Computed values

rhombohedral Sn3SeS5 (R3, No. 146) (uniaxially strained by -2.25% along [11-20], zero transverse strain) was studied in LDA, where its calculated minimum direct energy gap equals 1.141 eV.
Y2Mn2CoRuGe4 (C222) was studied in r²SCAN+rVV10, where its DOS within ~0.2 eV of EF equals 0.469 states/eV per atom, its spin polarization near EF equals 3.13 % and its largest local spin magnetic moment μ_spin equals 3.360 μ_B.